First-principles data

crystal	case	method	remark	Bader charge of Sb (with the core hole, counting its charge) [e]	adsorbate's gain of Bader electrons with the core hole (which overstates the charge transfer)
silanol-terminated SiO$_2$ (α-cristobalite, (101) face) with 4.9 single ≡Si–OH sites per nm²	Sb atom (in C3H9ClSbSiTe; bonded to Cl and Te, and to O of the surface) of the adsorbed product of the step O-SbCl2* + Te(SiMe3)2 → O-SbCl(Te(SiMe3))* + SiMe3Cl (earlier: SbCl3 binds at O-H and loses Cl as HCl), adsorbed at a surface density of 0.61 × 10¹⁴ per cm²	r2SCAN on r2SCAN+rVV10 geometries	the product may have lower forms; less sure, as electrons probably drifted into a level that the hole pulls down	1.60	0.22